First-principles data

crystal, symmetry, method, computed widest gap near the Fermi level [eV], computed gap between filled and empty levels [eV]
ZnMgGeO4, #74, PBE, 1.888, 1.888
CuRbO, #139, PBE0, 3.548, 3.548